Computed values

trigonal Cu$_{2}$GaInO$_{4}$ (space group P-3m1, No. 164) | revTPSS | theoretical band gap: 0.46 eV
orthorhombic Co$_{4}$MoRu$_{2}$W (space group Amm2, No. 38), under biaxial strain of +3% in the (001) plane, other dimensions fixed | GGA-PBEsol | theoretical band gap: 0.00 eV
cubic BN (space group F-43m, No. 216) | HSE | theoretical band gap: 5.82 eV [experimental value: band gap = 6.0 eV (cubic)]
hexagonal In2GaAlO6 (space group P-6m2), +0.75% uniaxial strain along [0001] | HSE06@PBE | theoretical band gap: 3.42 eV
trigonal Nb$_{3}$S$_{4}$Se$_{4}$V (space group P-3m1, No. 164), +1% (0001) biaxial strain | PBE+D3(BJ) | theoretical band gap: 0.00 eV
trigonal Al$_{5}$Cu (space group P-3m1, No. 164), [0001] axis strained uniaxially by -1.5% | r²SCAN | theoretical band gap: 0.00 eV
orthorhombic Mo$_{4}$TaTi (space group Amm2, No. 38), +2.4% axial strain along [001] at fixed cross-section | r²SCAN | theoretical band gap: 0.00 eV
tetragonal FeNi$_{4}$Pd$_{2}$Pt (space group P4mm, No. 99), +2.25% axial strain along [001] at fixed cross-section | GGA-PBE | theoretical band gap: 0.00 eV
monoclinic GeO$_{4}$Sn$_{3}$ (space group Cm, No. 8), under 3 GPa pressure | GGA-PBEsol | theoretical band gap: 1.05 eV
tetragonal Cl$_{4}$Na$_{2}$Ni (space group I4$_{1}$/amd, No. 141), +3% (001) biaxial strain | GGA-PBEsol | theoretical band gap: 0.00 eV
rhombohedral FeLaS$_{3}$ (space group R3m, No. 160), under 6 GPa pressure | GGA-PBE | theoretical band gap: 0.00 eV
MoSe$_{2}$, freestanding sheet, biaxially strained in plane by +2.25% | HSE06@PBE | theoretical band gap: 1.64 eV
tetragonal IrNa$_{4}$O$_{4}$ (space group I4/m, No. 87), [110] axis strained uniaxially by -3.6% | PW91 | theoretical band gap: 0.40 eV
trigonal Ag$_{5}$Au$_{4}$Sb$_{3}$ (space group P3m1, No. 156) | vdW-DF-cx | theoretical band gap: 0.00 eV
In8Se5S3 (space group P3m1), +2.25% shear strain between [1-100] and [11-20] | HSE06@PBE | theoretical band gap: 1.08 eV
cubic O$_{3}$W (space group Pm-3m, No. 221), -3% (110) biaxial strain | HSE06@PBE | theoretical band gap: 2.06 eV [experimental value: unstrained O3W (P21/c): band gap = 2.7 eV]
rhombohedral CdGeMgO$_{6}$Si (space group R3, No. 146), +1.5% (0001) biaxial strain | GLLB-SC | theoretical band gap: 4.77 eV
trigonal CaMg$_{2}$Sb$_{2}$ (space group P-3m1, No. 164) | GW (G0W0@PBE) | theoretical band gap: 1.53 eV
1T-SnSe2 (space group P-3m1), +3% uniaxial strain along [1-100], other dimensions held | GW (G0W0@PBE) | theoretical band gap: 0.62 eV [experimental value: SnSe2 (P-3m1): band gap = 1.0 eV (n-type)]
tetragonal Ba$_{2}$NbO$_{6}$Sc (space group P4/mmm, No. 123) | r²SCAN | theoretical band gap: 0.88 eV
tetragonal CdS$_{2}$Sn (space group P4mm, No. 99) | HSEsol | theoretical band gap: 0.00 eV
GaAlNP (space group Pmc21), +0.75% biaxial strain in the (001) plane | HSE06@PBE | theoretical band gap: 0.96 eV
orthorhombic GeO$_{3}$Ti (space group Amm2, No. 38) | GW (G0W0@PBE) | theoretical band gap: 3.72 eV
orthorhombic AlAsInSb (space group Pmm2, No. 25), at the lattice parameters of GaAlAsSb | GGA-PBEsol | theoretical band gap: 0.51 eV